First-principles data

When SrLaO$_{2}$ [I4$_{1}$/amd] is calculated with r2SCAN, the lowest principal plasma energy is 4.48 eV, the median-to-maximum ratio of the plasma frequencies along the three principal axes is 1, the solar-weighted absorptance of a planar surface is 36 %, the daylight transmittance at a film thickness of 10 nm is 89 %, the plasmonic quality factor −ε$_{1}$/ε$_{2}$ at 633 nm is 2.88 and the reflectance R at λ = 633 nm is 74 %.